Relaxed structures from a DFT study of the aqueous cleavage of the Si-O bond of Si(OH)2F-OSi(OH)3 (a cluster model of SiO2) by HF with H3PO4; 3 further explicit waters, its parts already together

They can include metastable forms and fragments. Learned potentials proposed many of the starting structures.

An intermediate (2 F, 15 H, 13 O, 1 P and 2 Si atoms, singlet), relaxed in B3LYP-D4 in a continuum of water:
33
pbc="F F F"
O -1.383 0.776 -2.045
Si -0.192 -0.308 -1.911
O -0.147 -1.259 -3.22
O 1.259 0.379 -1.636
O -0.529 -1.324 -0.6
Si -0.493 -3.17 -0.161
O 0.688 -2.773 0.936
O -0.199 -3.459 -1.764
F -0.496 -4.798 0.25
F -2.031 -2.977 0.327
O -1.304 2.523 1.843
P -0.623 1.145 2.137
O -0.75 0.991 3.707
O 0.901 1.311 1.901
O -1.245 0.008 1.395
O 1.462 2.804 -0.501
O -1.198 3.108 -0.694
O 2.211 -0.53 0.879
H -1.356 1.645 -1.569
H -0.151 -2.217 -2.987
H 1.341 1.315 -1.309
H 1.013 -3.512 1.473
H -0.106 -4.392 -2.012
H 2.115 -0.294 -0.068
H -1.34 2.785 0.864
H -1.654 0.838 4.036
H 1.45 0.481 1.503
H 1.47 2.523 0.436
H 2.236 3.374 -0.628
H -0.221 3.25 -0.752
H -1.626 3.91 -1.034
H -0.806 -0.777 0.241
H 1.7 -1.375 0.962
